Calculated properties

We ran a mean-field microkinetic model on RPBE//rev-vdW-DF2 (worse than guessing on published processes) on thermal atomic layer deposition of ruthenium on Ru(10-11) with RuCp(CO)2Et followed by O2 and then H2 (doses: 10 Pa for 2 s then 100 Pa for 10 s then 100 Pa for 10 s, with 5 s purges) (remark: this model missed its lab check; the model has no sink for the precursor's carbon, so any that stays limits growth; saturation is unsure, as dense layers rebuild the surface; no growth of Ru; that may be false, as this functional puts deposition too far uphill) and found that its net areal density of Ru atoms added per cycle at 100 °C is 0.00 atoms/nm² and its net areal density of Ru atoms added per cycle at 400 °C is -0.0057 atoms/nm².